Simulation summary

Cu4ScInAl2Se8 (Amm2) by r2SCAN -> volume 22.9 Å³/atom
AlIn₂As₂Sb (No. 8), substitutional S on the As site (next to 1 Al and 3 In), sublattice concentration 1/12 by r2SCAN -> lattice constant a 14.34 Å, lattice constant b 4.310 Å, lattice constant c 6.115 Å, mean distance from the doped site to its 4 nearest neighbours 2.628 Å, change in volume per atom 0.553 %
ordered In₀.₅Al₀.₅N (No. 160), neutral In-on-Al antisite defect (site 1 of 2), 32 atoms/cell by r2SCAN -> mean outward shift of the defect site's first shell of neighbours 0.178 Å, largest shift of a host atom 0.187 Å
InScMgCa (No. 216), substitutional Hf on the Sc site, sublattice concentration 1/8 by PET-OMat-S (machine-learned potential) -> substitution energy 1.07 eV
Sr2Rh3Pt (R-3m) by r2SCAN+D3(BJ)-ATM -> density of states within about 0.4 eV of the Fermi level 0.815 states/eV per atom
BaHOI (Pnma), Y substituting for Ba, 1 in 8 by HSE06 -> calculated widest gap near the Fermi level 3.855 eV, calculated gap between filled and empty levels 0.775 eV, net spin moment of the cell 1 μB
Ru₃Nb₂Ti (No. 164), (112̄0) slab, film 4.4 angstroms in thickness by HSE12 (remark: doubtful: it includes the strain energy of another functional's geometry) -> surface energy 2.29 J/m2
rubidium magnesium chloride (No. 194), neutral Mg vacancy, 40-atom supercell, referenced to the pure elements by r2SCAN -> defect formation energy 8.32 eV
Al₇As₄Sb₃ (No. 44), neutral Al-on-As antisite defect (site 2 of 2), 28-atom supercell, referenced to the pure elements by SOGGA (remark: doubtful) -> defect formation energy 3.30 eV
Al₂Cu₂PtRhTi₂ (No. 115), substitutional Ag on the Pt site, sublattice concentration 1/4 by r2SCAN -> substitution energy 2.44 eV
TiZr₂N (No. 194), (112̄0) slab, film 6.3 angstroms in thickness by r2SCAN -> density of states within about 0.2 eV of the Fermi level 1.106 states/eV per atom
HfIrRhSn (I-4m2) by PBEsol (remark: doubtful: the average over energy may be far from the value at the Fermi level itself, and can even change the other way) -> density of states within about 0.4 eV of the Fermi level 0.495 states/eV per atom